{"compound": "Ca2Rh4AlSi3", "space_group": "C222", "system": "As substituting for Si (4-fold site), 1 in 9", "method": "MACE-MPA-0 (machine-learned potential)", "ΔE_sub [eV]": 0.3}